Simulation summary

1. otherwise H-terminated Si(110), band of the Si-H stretch of SiH bonded to three Si (2 modes per cell) at the reacting site before the step SiH2Cl2(g) → SiHCl2* + H* (at two bonded surface atoms (bare Si and bare Si)), simulation cell of 1.3 nm²: rev-vdW-DF2 average length of the stretching bonds 1.509 Å
2. polar orthorhombic Hf₀.₅Zr₀.₅O₂ (space group 29) with cation-site Sc at 6.25% and compensating O vacancies on 1.56% of the O sublattice, (001) film, +3% biaxial strain, one Hf₁₅Zr₁₅Sc₂O₆₃ SQS: r2SCAN meta-GGA (remark: not checked against measurements) cell parameter a 5.415 Å, cell parameter b 5.202 Å, c-axis length 5.013 Å
3. Cu₂La₂Mg (space group P4/mbm), r2SCAN-optimized geometry: LAK + Boltzmann transport with a constant relaxation time (remark: the same calculation in r2SCAN missed its lab check on Hall coefficients for a constant mean free path) ordinary Hall coefficient R0 at 295 K in a weak field parallel to a (negative for electron-like carriers) -4.11 ×10⁻¹⁰ m³/C, normal Hall coefficient at 295 K in a weak magnetic field parallel to c (negative for n-type conduction) -2.98 ×10⁻¹⁰ m³/C, 295 K ordinary Hall coeff. (low field, avg. over directions, − for electrons, + for holes) -3.73 ×10⁻¹⁰ m³/C
4. reaction [Sb(OH)₃] + C₃H₄O₄ ⇌ [Sb(C₃H₂O₄)(OH)(H₂O)₂] in aqueous solution, ligand, in any protonation state: malonate: ωB97M-V/SMD//B3LYP-D4 with 12 explicit outer waters (remark: not checked against measurements, and ωB97M-V/SMD's mean absolute error on binding constants is 1.8 log units) log K value for the reaction at 25 °C 3.0, ΔG° of reaction at 25 °C -17.2 kJ mol⁻¹
5. the Σ31 (651)[-111] symmetric tilt grain boundary in bcc Mo: r2SCAN meta-GGA distance from the centre of the largest interstitial void to the nearest atomic nucleus 2.06 Å
6. amorphous In-Ga oxide (In:Ga = 3:1), In atom (neighbours O at 2.05, 2.12, 2.13, 2.14 and 2.20 Å; nearest metal In at 3.12 Å; 2.82 Å from the defect) at an O vacancy (charge +1; the missing O was bonded to 3 In; nearest metals In at 2.1 Å, In at 2.3 Å, In at 2.4 Å, In at 2.8 Å and Ga at 3.7 Å): LAK on r2SCAN geometries (remark: a learned potential made the glass; it may ionize in a larger cell; this form is never the stable one in HSE06) integrated s spin density within the atom's PAW sphere 0.004 electrons, p-projected spin density integrated over the atomic PAW sphere -0.001 electrons, d-orbital spin population in the atom's PAW sphere 0.000 electrons
7. m-HfO₂ (-101) slab in vacuum (P21/c, 8 cation layers), 1 O per face in a 35 Å² surface unit cell, each replaced with 2 F: r2SCAN+rVV10 (remark: not checked against measurements) eff. coordination no., cation layer 1 from the surface, avg. of both faces 5.6, eff. coordination no., cation layer 2 from the surface, avg. of both faces 6.7, eff. coordination no., cation layer 3 from the surface, avg. of both faces 6.7, eff. coordination no., cation layer 4 from the surface, avg. of both faces 6.8
8. gaseous SiS, name: silicon monosulfide: ωB97M-V//ωB97X-D3(BJ) (remark: not checked against measurements) EA_vert 0.28 eV, electron affinity (adiabatic) 0.42 eV, vertical detachment energy (VDE) of the anion 0.53 eV
9. aluminum on the hafnium sublattice at the 90-degree head-to-tail (011) domain wall in Pca21-phase HfO₂, twin law (a,b,c) → (a,c,b), defect of charge -1 at (0.5, 0.5, 0) in the nonpolar parent-phase cell, 1 defect/74 Å² of wall: r2SCAN+rVV10 (remark: not checked against measurements; the two domains differ here, though by symmetry they shouldn't; the periodic cell distorts the wall's potential step; the wall slides freely from some places; the wall is held partway through a step, so it depends on the defects' spacing; uncorrected for its images' field, which can attract the wall) defect–wall interaction energy, with attraction counted as positive 0.250 eV
10. adlayer of atomic N on Al-terminated D023-ZrAl3(110), A = 1.47 nm²: rev-vdW-DF2 (remark: not checked against measurements; the surface itself rearranges; lies above a mixture of thinner and denser layers in rev-vdW-DF2) ΔEf per adsorbate at 4.1 nm^-2 vs. N₂(g), mean -1.29 eV, ΔEf per adsorbate at 6.1 nm^-2 vs. N₂(g), mean -1.22 eV
11. Ru monovacancy on the Al termination of CsCl-type RuAl(111), bulk-terminated, minimum-surface-energy termination: RPBE (remark: not checked against measurements; this ideal face wouldn't be stable in equilibrium; uses lower magnetic states in which it wasn't relaxed) effective formation energy at 300 °C relative to the stoichiometric bulk crystal 0.00 eV
12. isolated slab with 2 metal-atom layers built from bulk antipolar Pbca ZrO₂ in the (010) orientation, indices defined for lattice constants 10.1, 5.3, 5.1 Å, nothing adsorbed: one-shot HSE06 on r2SCAN+rVV10 orbitals and geometries (remark: not checked against measurements; the film left that phase as it relaxed, and what it became depends on the search; the k-mesh can miss a band edge) ionization energy averaged over both surfaces 8.95 eV, depth of the conduction band minimum below the vacuum level, averaged over both faces 3.60 eV, theoretical band-gap energy (counting any surface states) 5.34 eV
13. AlN (space group P6₃mc), ordered substitutional alloy with Mn occupying 1/8 of the Al sites, hexagonal wurtzite, P3m1-symmetric Al₇MnN₈ cell with no net charge, stretched along [0001], free of lateral and shear stress: r2SCAN meta-GGA lateral strain ε_lat parallel to [2-1-10] at 1% axial extension -0.2 %, lateral strain ε_lat parallel to [2-1-10] at 2.5% axial extension -0.6 %, lateral strain ε_lat parallel to [2-1-10] at 5% axial extension -1.2 %, lateral strain ε_lat parallel to [2-1-10] at 7.5% axial extension -1.6 %, lateral strain ε_lat parallel to [2-1-10] at 10% axial extension -1.8 %, lateral strain ε_lat parallel to [2-1-10] at 12.5% axial extension -2.0 %
14. gas-phase dissociative ionization e⁻ + BMe(OH2) → BMe⁺ + H2O + 2 e⁻: ωB97M-V//ωB97X-D3(BJ) (remark: not checked against measurements) minimum energy thermochemically required for the reaction at 0 K 8.97 eV
15. (Ca, Ta)-codoped w-GaN with Ca on 8.33% and Ta on 4.17% of cation sites, fully relaxed, single Ga₄₂Ca₄Ta₂N₄₈ SQS: DFT-LDA (remark: not checked against measurements) √(C33^D/ρ) 7.27 km/s
16. aniline adsorbed on bare β-Si3N4(0001), undissociated, 0.67 molecules/nm²: r2SCAN+rVV10 (remark: the surface is metastable, as it has a lower form) sum of the net atomic Bader charges over the adsorbate -0.65 e, adsorption-induced change in vacuum level, ΔE_vac -1.13 eV
17. pristine (100) surface of TiN, RuO4 adsorbed on a full inhibitor layer of ethanol (bound by EtOH → C2H5O* + ½ H2; 6.7 per nm²), less one molecule per cell,, supercell area of 1.78 nm²: r2SCAN+rVV10 (remark: not checked against measurements) molecular E_ads, negative for exothermic adsorption -6.67 eV
18. layered perovskite Sr₄Ti₃O₁₀ (Ruddlesden-Popper type) with Sn occupying 1 of the Ti sites in every 2 formula units, C2/m, stress-free: DD-PBE0 on r2SCAN+rVV10 geometries (remark: not checked against measurements) theoretical band-gap energy 3.66 eV
19. AlIr (space group Pm-3m), one S atom captured by the Ir monovacancy, S adjacent to 8 Al and 1 Ir: r2SCAN meta-GGA (remark: the real crystal is probably full of vacancies, unlike this ideal one) S Bader charge -1.55 e, volume of the S atom's Bader basin 17.9 Å³
20. zinc blende AlN with Mg on 8.33% of the cation sites and Hf on 8.33% of the cation sites, stress-free, one quasi-random Al40Mg4Hf4N48 cell: DFT-LDA (remark: not checked against measurements) cell parameter a 4.412 Å
21. reaction Cu(iPr-amd)* → Cu* + iPr-amd* on Cu(111), iPr-amd: N,N'-diisopropylacetamidinate: RPBE//rev-vdW-DF2 forward activation barrier from the adsorbed reactant 0.73 eV, TS energy vs. gas-phase reactant -0.44 eV
22. P42/nmc tetragonal HfO₂, Mg on 3.12% of cation sites, compensating O vacancies on 1.56% of O sites, fully relaxed, single Hf₃₁MgO₆₃ SQS: DFT (PBEsol) (remark: the same calculation in r2SCAN+rVV10 missed its lab check) energy difference from the polar Pca2_1 phase, E − E(Pca2_1) 56.1 meV per formula unit
23. P42/nmc tetragonal HfO₂, Y on 6.25% of cation sites, compensating O vacancies on 1.56% of O sites, fully relaxed, single Hf₃₀Y₂O₆₃ SQS: r2SCAN+rVV10 smallest pseudocubic lattice constant 5.065 Å, middle pseudocubic lattice parameter 5.072 Å, long-axis lattice parameter of the pseudocubic cell 5.153 Å
24. (501)-oriented Al surface (space group Fm-3m), unreconstructed (100) vicinal: LDA on rescaled PBEsol geometries (remark: not checked against measurements) work function Φ 4.37 eV [measured: Al (fcc, Fm-3m): work function = 4.3 eV]